Computed values

1. Rb2ZnGe [Cmcm, orthorhombic], Rb_i⁰ center, 32-atom simulation cell: GGA-PBEsol (remark: doubtful) net spin moment of the cell 0.228 μB, largest spin moment on one atom 0.005 μB
2. Al2B2N3As [Cm], (010) surface, 4.0 Å film: r²SCAN (remark: doubtful: a label or description may not fit the structure that was computed) electron affinity 3.4 eV
3. ZnSiO3 [Pnc2, orthorhombic]: r²SCAN+D3(BJ)-ATM calculated smallest direct gap 3.837 eV
4. Cr2Nb2C3Si [P3m1, trigonal], Sn_Si center (12-fold site), with 25% tin: GGA-PBEsol (remark: doubtful) density of states within about 0.4 eV of the Fermi level 0.675 states/eV per atom, spin polarisation near the Fermi level 17.02 %, net spin moment of the cell 5.694 μB, largest spin moment on one atom 1.385 μB